Computed values

1. U5CS3 (P63/mcm), no spin: r2SCAN mass density 13.78 g/cm³, E_coh 5.66 eV/atom, D(E_F) 1.852 per eV per atom
2. TmCoNi2Be2 (Cmmm): PBE mass density 8.33 g/cm³, D(E_F) 0.53 per eV per atom
3. cubic Co (Fm-3m): PBE mass density 8.97 g/cm³, energy relative to the most stable decomposition products 16 meV/atom, E_coh 5.00 eV/atom, D(E_F) 1.21 per eV per atom; vs experimental value: density = 8.8 g/cm³ (fcc, 298 K), cohesive energy = 440 kJ/mol (fcc, heat of atomization at 298 K)
4. rhombohedral SbSeCl (R-3m): optB86b-vdW mass density 4.58 g/cm³